Calculated properties

When Na4Ni5O10 [P-1] is calculated with r2SCAN+U, the net magnetic moment μ is 0.00 μ_B/atom.
When Y2Zr3Ga4 [P21/c] is calculated with DFT (r2SCAN), the worst-axis resistivity scaling figure of merit ρ0 × λ is 52.6 ×10⁻¹⁶ Ω m² and the current spin polarization is 60 %.